Computed values

Formula; Space group; Case; Method; Remark; Result
ordered Hf0.5Ti0.5Si0.5Ge0.5O4; I-4m2, #119; -; DFT-PBE; doubtful; average electron effective mass 4.41 m0
Fe2CoNiB2; Fmm2; +1.5% biaxial strain in the (001) plane; revPBE; -; net magnetic moment μ 0.8 Bohr magnetons per atom